rev-vdW-DF2 predicts that the dissociation of adsorbed CH3CH2I into adsorbed C2H5 and I on Rh(111) at an EtCp precoverage of 1.9 nm⁻² (slab area 1.57 × 10⁻¹⁴ cm² per cell) (remark: this method missed its lab check on clean surfaces' barriers; any barrier to entering the layer is left out) has a transition-state energy referenced to the vapour-phase reactant of -0.76 eV.
rev-vdW-DF2 predicts that the reaction HI* → H* + I* on Mo(110) precovered with 1.7 PhEt per nm² (1.75 nm² cell, PhEt: ethylbenzene) (remark: this method missed its lab check on clean surfaces' barriers; the search may have missed a lower arrangement of the layer; any barrier to entering the layer is left out; the saddle is mainly another motion than the bond's breaking) has a transition-state energy referenced to the vapour-phase reactant of -0.83 eV.
RPBE//rev-vdW-DF2 gives the reaction Co(acac)2* → Co(acac)* + acac* on Co/Si-terminated CoSi(100) precovered with 14.1 Si per nm² (1.56 nm² cell, acac: acetylacetonate) (remark: the surface itself rearranges; DFT didn't follow the whole path) a transition-state energy referenced to the vapour-phase reactant of 0.80 eV.
RPBE//rev-vdW-DF2 gives the reaction Ir(EtCp)(CO)2* → Ir(EtCp)(CO)* + CO* on Ir(111) precovered with 5.6 CO per nm² (slab area 1.61 × 10⁻¹⁴ cm² per cell) (remark: any barrier to entering the layer is left out) a transition-state energy referenced to the vapour-phase reactant of 0.77 eV.
r²SCAN+rVV10//rev-vdW-DF2 gives the surface reaction Ru(CH2CHCHCH2)(CO)3_ads → Ru(CH2CHCHCH2)(CO)2_ads + CO_ads on Ru(0001) with an O precoverage of 10.1 × 10¹⁴ atoms/cm² (slab area 1.59 × 10⁻¹⁴ cm² per cell) (remark: the same calculation in rev-vdW-DF2 missed its lab check on clean surfaces' barriers; the barrier may be too high, as the path starts above the reactants' lowest state; the saddle has no imaginary mode on a rigid slab) a transition-state energy referenced to the vapour-phase reactant of -1.73 eV.
rev-vdW-DF2 predicts that Al(CH3)2Cl* → Al(CH3)2* + Cl* on O-precovered, Al-terminated RuAl(100) (16.7 O/nm²) (slab area 1.07 × 10⁻¹⁴ cm² per cell) (remark: this method missed its lab check on clean surfaces' barriers; the layer has a lower arrangement that the search missed; the surface itself rearranges; counts from the reactant's rearranged layer; any barrier to entering the layer is left out) has a transition-state energy referenced to the vapour-phase reactant of -2.37 eV.
r²SCAN+rVV10//rev-vdW-DF2 gives the reaction MoH2Cp2* → MoH2(Cp)* + (Cp)* on Si-terminated tetragonal MoSi2(112) precovered with 6.1 Cl per nm² (slab area 1.65 × 10⁻¹⁴ cm² per cell) (remark: the same calculation in rev-vdW-DF2 missed its lab check on clean surfaces' barriers; the surface itself rearranges; the layer rearranges into a higher form than its reference, and a lower one may exist; the search may have missed a lower arrangement of the layer; may include a further rebuilding of the surface; DFT didn't follow the whole path) a transition-state energy referenced to the vapour-phase reactant of 1.75 eV.
r²SCAN+rVV10//rev-vdW-DF2 gives SiH2I2* dissociation to SiHI2* + H* on the Ru/Si termination of CsCl-type RuSi(110), O-precovered at 12.3 nm⁻² (slab area 0.97 × 10⁻¹⁴ cm² per cell) (remark: the same calculation in rev-vdW-DF2 missed its lab check on clean surfaces' barriers; the layer has a lower arrangement that the search missed; the surface itself rearranges; counts from the reactant's rearranged layer; the search may have missed a lower arrangement of the layer; may include a further rebuilding of the surface) a transition-state energy referenced to the vapour-phase reactant of 0.37 eV.
r²SCAN+rVV10//rev-vdW-DF2 gives the reaction Sc(Me-amd)3* → Sc(CH3NC(CH3)NCH2)(Me-amd)2* + H* on Al/Sc-terminated Al3Sc(111) precovered with 10.3 Sc per nm² (2.03 nm² cell, Me-amd: N,N'-dimethylacetamidinate) (remark: the same calculation in rev-vdW-DF2 missed its lab check on clean surfaces' barriers; the barrier may be too high, as the path starts above the reactants' lowest state; the surface itself rearranges) a transition-state energy referenced to the vapour-phase reactant of -6.63 eV.
optB88-vdW//rev-vdW-DF2 gives the reaction Si3H8* → SiH3SiHSiH3* + H* on Si-terminated Mo3Si(110) precovered with 5.9 I per nm² (1.35 nm² cell) (remark: the same calculation in rev-vdW-DF2 missed its lab check on clean surfaces' barriers; the layer rearranges into a higher form than its reference, and a lower one may exist) a transition-state energy referenced to the vapour-phase reactant of 0.79 eV.
r²SCAN+rVV10//rev-vdW-DF2 predicts that SiH4* → SiH3* + H* on F-precovered, Si-terminated TaSi2(10-12) (19.6 F/nm²) (slab area 1.53 × 10⁻¹⁴ cm² per cell) (remark: the same calculation in rev-vdW-DF2 missed its lab check on clean surfaces' barriers; the layer has a lower arrangement that the search missed; the surface itself rearranges; may include a further rebuilding of the surface; only an estimate, as no saddle converged; a reactant or product has no intact minimum) has a transition-state energy referenced to the vapour-phase reactant of 2.20 eV.
optB88-vdW//rev-vdW-DF2 predicts that the reaction Cu(hfac)(vtms)* → Cu(CF3C(O)CC(CF3)O)(vtms)* + H* on Al-terminated θ-CuAl2(001) precovered with 21.9 Cu per nm² (1.83 nm² cell, hfac: hexafluoroacetylacetonate, vtms: vinyltrimethylsilane, SiC5H12) (remark: the same calculation in rev-vdW-DF2 missed its lab check on clean surfaces' barriers; the surface itself rearranges; counts from the reactant's rearranged layer; the top may be too high, as its layer is in a higher form than the reactant's; the layer is metastable) has a transition-state energy referenced to the vapour-phase reactant of -0.47 eV.
optB88-vdW//rev-vdW-DF2 gives the surface step Ni(CO)4(ads) → Ni(CO)3(ads) + CO(ads) on Al/Ni-terminated NiAl(110) with a preadsorbed C2H5 coverage of 4.3 nm⁻² (slab area 0.94 × 10⁻¹⁴ cm² per cell) (remark: the same calculation in rev-vdW-DF2 missed its lab check on clean surfaces' barriers; the layer rearranges into a higher form than its reference, and a lower one may exist; any barrier to entering the layer is left out) a transition-state energy referenced to the vapour-phase reactant of -0.72 eV.